gaseous BCl(OH2) (name: aquachloroboron) was studied in r²SCAN-D4//ωB97X-D3(BJ) (remark: not checked against measurements), where its vertical ionization energy equals 9.94 eV, its adiabatic ionization energy equals 6.92 eV and its vertical electron affinity equals 0.41 eV. An H atom (of a hydroxyl; nearest O at 0.987 and 1.82 Å; its O has Zn at 1.98 Å (which has 4 O), In at 2.28 Å (5 O)) at interstitial H (charge +1; as a hydroxyl; nearest metals Zn at 2.3 Å, In at 2.7 Å, Zn at 2.7 Å, Zn at 2.8 Å and In at 2.8 Å) in a-InZnO (In:Zn = 1:3) was studied in r2SCAN (remark: such values missed their lab check, which had only other elements; a learned potential made the glass), where its quadrupole coupling C_Q of ²H equals 0.234 MHz and its field-gradient asymmetry η equals 0.02.